r2SCAN meta-GGA predicts that Ca2Cu5Au12 intermetallic (space group R-3m, #166) has an interband imaginary permittivity ε″ at 3 eV of 8.8 and an interband imaginary permittivity ε″ at 5 eV of 4.7.

r²SCAN+rVV10 gives La6As2SeS3 (space group C2/m, #12) an interband imaginary permittivity ε″ at 3 eV of 4.7 and an interband imaginary permittivity ε″ at 5 eV of 6.2.